DFT results

NaIn₂Br₃ (C2/c), C2 chemical order, 56% hetero-pairs / SCAN (remark: doubtful: it includes the strain energy of another functional's geometry) / energy relative to the Immm ordering: 5.238 meV/atom
Ba6Au3Sb2As (C2/c) / r²SCAN / energy relative to the Immm ordering: -0.058 meV/atom
BaSr2O3 (Immm), Imm2 order / HSE / energy relative to the Immm ordering: 0.000 meV/atom
Ba₂SrO₃ (C2/m), C2-ordered / r²SCANh (remark: doubtful: it includes the strain energy of another functional's geometry) / energy relative to the Immm ordering: -0.599 meV/atom
Y₂S₂Se (C2) / HSE / energy relative to the Immm ordering: 18.78 meV/atom
CaMg₂CdTe₃Se (Cmcm) / GGA-PBEsol / energy relative to the Immm ordering: 0.304 meV/atom
MgNi₂O₃ (C2/m) / optPBE-vdW (remark: doubtful: it includes the strain energy of another functional's geometry) / energy relative to the Immm ordering: -58.28 meV/atom